Calculations on Ga2AlAs3 (space group Cm) (-1.5% uniaxial strain along [100], other dimensions held) with GFN1-xTB (tight binding) yield an E_strain of 1.755 meV per atom and a longitudinal stress in uniaxial tension (+) or compression (−) of -1.634 GPa.

With DFT-r2SCAN, we obtain for ZnCdW2O8 (space group P2) (+1.6% uniaxial strain along [100]) an E_strain of 1.254 meV per atom and a longitudinal stress in uniaxial tension (+) or compression (−) of 2.188 GPa.

With DFT-PBE, we obtain for LiMg6GaO8 (space group P4/mmm) (-1% uniaxial strain along [110]) an E_strain of 0.905 meV per atom and a longitudinal stress in uniaxial tension (+) or compression (−) of -2.817 GPa.

With CHGNet 0.3.0 (machine-learned potential), we obtain for GeSiN2O (space group Cm) (-0.75% biaxial strain in the (001) plane) an E_strain of 0.870 meV per atom and a mean in-plane normal stress in the tension-positive convention of -1.424 GPa.

Calculations on KNaI2 (space group R-3m) (+3% biaxial strain in the (0001) plane, other dimensions held) with DFT-PBEsol yield an E_strain of 5.492 meV per atom and a mean in-plane normal stress in the tension-positive convention of 0.826 GPa.

With DFT-PBE, we obtain for Sn3PtS8 (space group R-3m) (-0.8% biaxial strain in the (0001) plane) an E_strain of 1.027 meV per atom and a mean in-plane normal stress in the tension-positive convention of -0.719 GPa.

Calculations on YTaO4 (space group C2/m) (-3% uniaxial strain along [100]) with PET-OMAD-S (machine-learned potential) yield an E_strain of 7.619 meV per atom and a longitudinal stress in uniaxial tension (+) or compression (−) of -5.325 GPa.

Calculations on an ultrathin sheet of TiOCl (+2.4% biaxial strain in its plane) with MACE-MPA-0 (machine-learned potential) yield an E_strain of 9.663 meV per atom and a mean normal membrane stress (tension positive) of 2.870 N/m.

With WC, we obtain for cubic perovskite CsSnI3 (+1.2% uniaxial strain along [111]) an E_strain of 0.230 meV per atom and a longitudinal stress in uniaxial tension (+) or compression (−) of 0.136 GPa.

Calculations on Tl3SbS3 (space group R3m) (+2.25% uniaxial strain along [11-20]) with DFT-r2SCAN yield an E_strain of 0.901 meV per atom and a longitudinal stress in uniaxial tension (+) or compression (−) of 0.410 GPa.

With rev-vdW-DF2, we obtain for trigonal Ge2Sb2Te5 (+2% uniaxial strain along [1-100]) an E_strain of 2.324 meV per atom and a longitudinal stress in uniaxial tension (+) or compression (−) of 1.216 GPa.

Calculations on YNbN2S (space group P-6m2) (-0.5% uniaxial strain along [0001]) with MACE-MPA-0 (machine-learned potential) yield an E_strain of 0.190 meV per atom and a longitudinal stress in uniaxial tension (+) or compression (−) of -0.797 GPa.

With PET-OMAD-S (machine-learned potential), we obtain for Cd3SSe2 (space group R3) (+1% biaxial strain in the (0001) plane) an E_strain of 1.441 meV per atom and a mean in-plane normal stress in the tension-positive convention of 0.838 GPa.

Calculations on YInN2 (space group P4/nmm) (-0.8% uniaxial strain along [110]) with DFT-PBE yield an E_strain of 0.629 meV per atom and a longitudinal stress in uniaxial tension (+) or compression (−) of -1.720 GPa.

Calculations on Bi4Se3Te3 (space group Pm) (+1.5% biaxial strain in the (001) plane) with GFN1-xTB (tight binding) yield an E_strain of 3.265 meV per atom and a mean in-plane normal stress in the tension-positive convention of 1.265 GPa.

Calculations on SnSiO4 (space group C2) (-1.5% biaxial strain in the (100) plane) with SevenNet-0 (machine-learned potential) yield an E_strain of 1.327 meV per atom and a mean in-plane normal stress in the tension-positive convention of -0.739 GPa.